Relaxed structures from a DFT study of Ni substituting for Al at the metastable form of the coincidence interface of RuAl(110) with O-terminated α-quartz SiO2(0001)

They can include metastable forms and reference structures, such as a clean host or a free molecule. Learned potentials proposed many of the starting structures, and made any amorphous part.

A periodic cell (Al65NiO72Ru66Si30, net moment 2.8 μB), relaxed in r2SCAN with the first 38 atoms held:
234
Lattice="0 8.4365 0 -14.9137 0 0 -0.3775 -0.368 24.6038" pbc="T T T"
Si -12.149 1.539 21.187
Si -7.109 1.477 21.15
Si -4.589 5.694 21.161
Si -9.642 5.775 21.164
Si -2.191 1.655 21.312
Si -14.53 5.957 21.252
O -5.841 2.028 22.003
O -3.254 6.054 22.018
O -13.243 0.809 22.143
O -10.845 1.827 22.109
O -10.687 4.999 22.146
O -5.65 5.104 22.238
O -13.221 6.101 22.187
O -8.434 6.204 22.179
O -8.008 0.705 22.294
O -0.905 1.721 22.322
O -3.345 1.263 22.426
O -0.666 5.483 22.448
Al -5.066 1.272 23.49
Al -14.29 1.354 23.508
Al -2.251 5.518 23.451
Ru -9.938 3.483 23.61
Ru -6.444 3.463 23.625
Al -11.145 5.762 23.739
Ru -9.379 7.643 23.668
Ru -12.75 7.711 23.694
Ru -3.587 7.673 23.72
Al -10.987 1.09 23.755
Al -8.199 1.656 23.828
Ru -0.695 3.489 23.822
Al -8.128 5.328 23.751
Al -14.022 5.457 23.793
Ru -6.732 7.784 23.785
Al -2.129 1.328 23.922
Ru -3.637 3.45 23.909
Al -5.231 5.747 23.873
Ru -0.716 7.587 23.914
Ru -12.616 3.34 23.998
Ru -6.238 1.714 1.112
Ru -12.246 1.819 1.06
Ru -3.238 5.909 1.116
Ru -9.243 5.957 1.143
Ru -9.256 1.726 1.189
Ru -0.246 1.7 1.208
Ru -3.335 1.758 1.193
Al -7.759 3.843 1.171
Ru -12.215 5.904 1.171
Ru -6.297 5.965 1.185
Ru -0.34 6.007 1.151
Al -10.739 8.05 1.16
Al -4.752 8.053 1.208
Al -1.74 3.816 1.304
Al -13.833 3.886 1.344
Al -10.62 3.866 1.323
Al -4.844 3.865 1.261
Al -13.652 8.06 1.264
Al -7.778 8.065 1.264
Al -1.854 8.104 1.286
Al -13.688 1.729 3.334
Al -10.763 1.742 3.309
Al -7.729 1.712 3.299
Al -4.807 1.742 3.319
Al -1.791 1.723 3.312
Ru -12.226 3.845 3.34
Ru -3.282 3.831 3.33
Ru -6.296 3.852 3.315
Al -10.718 5.941 3.304
Al -4.744 5.942 3.268
Al -13.729 5.954 3.311
Al -7.792 5.972 3.298
Al -1.796 5.955 3.308
Ru -12.21 8.053 3.305
Ru -9.271 8.072 3.312
Ru -6.252 8.053 3.317
Ru -3.295 8.064 3.321
Ru -0.289 8.059 3.33
Ru -9.212 3.825 3.353
Ru -0.309 3.835 3.393
Ru -9.253 1.744 5.437
Ru -3.291 1.722 5.432
Ru -0.29 1.723 5.437
Al -4.761 3.841 5.398
Ru -12.223 5.943 5.424
Ru -9.252 5.93 5.441
Ru -6.262 5.945 5.375
Ru -0.311 5.946 5.426
Ru -3.263 5.958 5.411
Al -13.718 8.047 5.441
Al -10.753 8.053 5.425
Al -7.764 8.063 5.408
Al -4.755 8.061 5.41
Al -1.787 8.062 5.432
Ru -12.231 1.718 5.457
Ru -6.256 1.742 5.453
Al -13.687 3.834 5.474
Al -10.765 3.831 5.452
Al -7.745 3.836 5.466
Al -1.809 3.83 5.47
Al -4.767 5.959 7.407
Al -7.741 1.718 7.527
Al -1.805 1.749 7.491
Ru -3.325 3.842 7.549
Al -13.745 5.942 7.474
Al -10.749 5.935 7.537
Al -7.695 5.965 7.471
Ru -9.287 8.043 7.514
Ru -6.195 8.076 7.49
Al -13.74 1.715 7.561
Al -10.768 1.724 7.556
Al -4.736 1.729 7.601
Ru -12.218 3.838 7.642
Ru -9.222 3.834 7.605
Ru -6.233 3.826 7.573
Ru -0.282 3.828 7.55
Al -1.785 5.934 7.576
Ru -12.254 8.034 7.568
Ru -0.356 8.044 7.588
Ru -3.231 8.055 7.575
Al -7.744 8.054 9.348
Al -1.799 3.941 9.488
Ru -7.698 3.946 9.631
Ru -3.43 5.935 9.628
Al -13.781 8.075 9.561
Al -4.655 8.159 9.639
Ru -9.277 1.682 9.674
Al -13.8 3.732 9.685
Al -10.591 3.809 9.738
Al -4.796 3.764 9.723
Ru -12.354 5.895 9.738
Ru -9.165 5.971 9.698
Ru -6.095 6.009 9.655
Al -10.86 8.027 9.653
Ni -1.841 7.954 9.704
Ru -12.271 1.69 9.807
Ru -6.281 1.708 9.79
Ru -0.444 1.698 9.76
Ru -3.131 1.763 9.8
Ru -0.214 5.926 9.773
Ru -6.832 8.246 11.528
Al -1.92 5.753 11.649
Ru -10.726 5.88 11.555
Ru -9.149 8.007 11.572
Al -7.85 2.455 11.678
Ru -12.134 3.681 11.68
Al -13.92 1.275 11.842
Al -4.624 1.622 11.814
Ru -10.756 1.757 11.805
Al -1.363 2.674 11.831
Al -7.169 5.682 11.886
Al -13.482 6.374 12.109
O -2.193 4.104 12.663
O -4.962 0.153 12.782
O -7.382 4.152 12.763
O -14.381 8.104 12.766
O -13.545 4.734 12.949
O -1.734 6.761 13.043
O -10.292 0.246 13.097
O -8.976 2.401 13.109
O -14.833 2.455 13.079
O -4.473 2.821 13.059
O -12.019 6.731 13.14
O -6.683 6.729 13.271
Si -3.388 3.717 13.781
Si -0.75 7.751 13.794
Si -14.009 3.581 13.989
Si -8.355 3.612 13.974
Si -5.825 7.911 13.982
Si -11.213 7.768 14.066
O -1.603 0.575 14.369
O -4.086 5.008 14.433
O -9.433 4.679 14.518
O -6.829 0.564 14.641
O -12.256 0.291 14.834
O -12.819 2.844 14.833
O -2.613 2.915 14.953
O -14.928 4.376 15.05
O -14.957 7.044 15.07
O -10.223 7.075 15.144
O -7.452 3.09 15.204
O -4.895 7.355 15.176
Si -2.03 1.563 15.589
Si -12.238 1.619 15.743
Si -4.414 5.919 15.723
Si -7.023 1.651 15.811
Si -9.579 5.731 15.752
Si -14.589 5.72 15.893
O -10.731 1.886 16.28
O -13.025 5.799 16.289
O -0.712 1.923 16.441
O -8.117 5.968 16.389
O -3.128 0.954 16.609
O -5.634 1.849 16.599
O -3.049 6.128 16.556
O -5.568 5.282 16.673
O -8.207 1.154 16.784
O -10.568 5.166 16.905
O -13.168 1.326 17.029
O -0.532 5.625 17.245
Si -9.66 1.428 17.424
Si -6.982 5.489 17.446
Si -4.447 1.242 17.502
Si -12.028 5.484 17.525
Si -14.65 1.479 17.638
Si -2.062 5.666 17.733
O -10.085 0.042 18.14
O -4.894 -0.15 18.175
O -7.413 4.108 18.182
O -2.465 4.197 18.241
O -15.181 0.091 18.27
O -12.56 4.186 18.323
O -9.565 2.618 18.513
O -11.99 6.738 18.545
O -6.866 6.638 18.576
O -4.167 2.294 18.702
O -14.616 2.597 18.805
O -2.111 6.725 18.952
Si -8.497 3.567 19.269
Si -5.917 7.723 19.293
Si -11.037 7.827 19.273
Si -3.409 3.541 19.364
Si -13.568 3.64 19.459
Si -1.125 7.885 19.475
O -6.788 0.485 19.919
O -11.911 0.582 19.91
O -4.423 4.645 19.938
O -9.245 4.829 19.923
O -14.425 4.847 20.102
O -2.066 0.553 20.167
O -7.821 2.752 20.475
O -10.221 7.122 20.471
O -5.1 7.072 20.508
O -12.736 2.942 20.643
O -2.499 3.066 20.622
O -15.022 7.333 20.597
